wurtzite aluminum nitride, Ca$_\text{Al}$–C$_\text{N}$ center, charge -1, spin 1/2, about C3v symmetry, nucleus: N with 4 Al at 1.87 to 1.90 Å, 2.86 Å from the atom with the most spin, mean of 3 alike by r2SCAN on HSE06 geometries (remark: in a test radical the isotropic part was over 25% off the all-electron value) -> isotropic ¹⁴N hyperfine coupling a 9.64 MHz, axial ¹⁴N hyperfine coupling b (A∥ = a + 2b) 2.51 MHz
wurtzite GaN (space group P63mc), As on N's site next to Be on Ga's site, charge 0, spin 1/2, about Cs symmetry, nucleus: N with 1 Be at 1.73 Å and 3 Ga at 1.95 to 1.97 Å, 2.99 Å from the atom with the most spin, mean of 2 alike by DD-PBE0 on HSE06 geometries -> isotropic ¹⁴N hyperfine coupling a 11.3 MHz, axial ¹⁴N hyperfine coupling b (A∥ = a + 2b) 3.76 MHz, quadrupole coupling eQVzz/h of ¹⁴N -0.92 MHz, net spin on the atom (in its Voronoi cell) 0.073 electrons
h-BN (space group P63/mmc), Si on B's site next to a vacancy of N, at the measured lattice, charge +1, spin 1/2, about C2 symmetry, nucleus: N with 2 B at 1.44 to 1.47 Å and 1 Si at 1.71 Å, 2.83 Å from the atom with the most spin, mean of 2 alike by PBEsol on HSE06 geometries -> isotropic ¹⁴N hyperfine coupling a 5.26 MHz, axial ¹⁴N hyperfine coupling b (A∥ = a + 2b) 1.55 MHz, quadrupole coupling eQVzz/h of ¹⁴N 0.57 MHz, net spin on the atom (in its Voronoi cell) 0.025 electrons